Simulation summary

crystal; system; theory; quadrupole coupling eQVzz/h of ⁶⁹Ga [MHz]; net spin on the atom (in its Voronoi cell) [electrons]
α-gallium nitride; calcium–lithium defect pair (Ca_{Ga}–Li_{Ga}), charge -2, spin 1/2, about Cs symmetry, nucleus: Ga with 4 N at 1.94 to 1.96 Å, 3.35 Å from the atom with the most spin; r2SCAN on HSE06 geometries; 4.92; -0.002